Computed values

## BiZn8Sc15O32 (R-3m, #166)
HSE06 hybrid DFT results
magnetic moment per atom: 0.00 Bohr magnetons per atom

## La3Pd2Al9 (Immm, #71)
r2SCAN meta-GGA results
magnetic moment per atom: 0.00 Bohr magnetons per atom